Computed values

Q: What does PBEsol+SOC give for erbium scandium oxide (ErScO₂) (R3̄m)?
A: The magnetic moment per atom is 0.64 μB/atom.

Task: estimate the HISS result for AlB2-type CrB2 (P6/mmm).
Answer: magnetic moment per atom 0.79 μB/atom

Task: estimate the BLYP result for intermetallic CrWPt₈Pd₂ (Fmmm).
Answer: magnetic moment per atom 0.16 μB/atom

Q: What does LDA give for intermetallic Mg₆LaTi (P4/mmm) (remark: not the ground state)?
A: The magnetic moment per atom is 0.00 μB/atom.